Computed values

Formula & Space group & Case & Method & Remark & Work function [eV] & experimental value \\
\hline
YNi$_{4}$Sn$_{6}$ (001) surface & I-42m, No. 121 & d$_{slab}$ = 4.6 Å & r2SCAN+rVV10 & - & 4.5 & - \\
Ti (titanium) & R-3m, No. 166 & (11-20) surface plane, d$_{slab}$ = 5.8 Å & HSE12s & - & 3.3 & Ti (P63/mmc): work function 4.3 eV (typical literature value) \\
Y$_{2}$Cu$_{2}$Ga (100) surface & Immm, No. 71 & d$_{slab}$ = 8.2 Å & DFT-PBEsol & - & 3.6 & - \\
IrCo2NiGa4 & R-3m & (10-10) surface, 4.7 Å film & HSEsol & doubtful & 4.5 & - \\
BaAgF6 & R-3m & (11-20) surface, 3.8 Å film & BLYP & - & 7.4 & - \\
PdCu$_{4}$Zn$_{5}$ (110) surface & P4/mmm, No. 123 & d$_{slab}$ = 8.3 Å & r2SCAN+D3(BJ) & doubtful: the cells may differ in a second way, such as a distortion that only some of them made, so their differences needn't come from the stated change & 4.7 & - \\
MgCoGa$_{2}$ & - & (010) surface slab, thickness t ≈ 7 Å (ordered-cell indices) & DFT-r2SCAN & - & 4.5 & - \\
RuRh$_{2}$Co (110) surface & P4/mmm, No. 123 & d$_{slab}$ = 3.7 Å & HISS & doubtful: the run may have ended in a false, metastable or unconverged electronic or spin state & 4.5 & - \\
Y$_{2}$Pd$_{2}$In (100) surface & P4/mbm, No. 127 & d$_{slab}$ = 11.5 Å & r2SCAN+SOC & - & 3.2 & - \\
LaRhGa (10-10) surface & P-62m, No. 189 & d$_{slab}$ = 18.4 Å & DFT-HSE06 & - & 2.5 & - \\
La$_{2}$Pd$_{6}$Al (0001) surface & R-3m, No. 166 & d$_{slab}$ = 11.6 Å & DFT-PBEsol & - & 4.4 & - \\
Sc$_{3}$NiZn$_{2}$ (110) surface & P4/mmm, No. 123 & d$_{slab}$ = 4.6 Å & DFT-r2SCAN & - & 3.6 & - \\
AuNiSb (110) surface & F-43m, No. 216 & d$_{slab}$ = 6.4 Å & HISS+SOC & - & 4.8 & - \\
CaPd2In7 & I4/mmm & (100) surface, 6.9 Å film & rev-vdW-DF2 & - & 4.1 & - \\
Fe$_{2}$Co$_{3}$Ni$_{4}$ (001) surface & C2/m, No. 12 & d$_{slab}$ = 10.5 Å & DFT-HSE06 & - & 4.3 & - \\
BaMnFeP2 & I-4m2 & (100) surface, 7.6 Å film & r2SCAN+rVV10 & - & 3.3 & - \\
UHg2 & P6/mmm & (10-10) surface, 4.4 Å film & DFT-HSE06 & - & 4.1 & - \\
Zr$_{5}$Mo (110) surface & P4/mmm, No. 123 & d$_{slab}$ = 9.3 Å & v2-sregTM & - & 4.1 & - \\
ScCo$_{6}$Ge$_{6}$ (10-11) surface & P6/mmm, No. 191 & d$_{slab}$ = 7.5 Å & DFT-r2SCAN & - & 5.0 & - \\
IrSn$_{4}$ (100) surface & P4/nbm, No. 125 & d$_{slab}$ = 12.7 Å & DFT-r2SCAN & - & 4.3 & - \\
Sc$_{2}$Pt$_{2}$Ga & - & (100) surface slab, thickness: approx. 8 Å, indexing: ordered cell, substitution: Al for outermost Ga & DFT-PBEsol & - & 4.3 & - \\
CoPtNi$_{2}$ (100) surface & I-4m2, No. 119 & d$_{slab}$ = 5.4 Å & DFT-r2SCAN & - & 4.9 & - \\
La$_{2}$AgCu (110) surface & Pmc2$_{1}$, No. 26 & d$_{slab}$ = 3.7 Å & DFT-PBEsol & - & 3.5 & - \\
CaYS$_{2}$ (11-20) surface & P6$_{3}$/mmc, No. 194 & d$_{slab}$ = 9.7 Å & DFT-HSE06 & - & 2.5 & - \\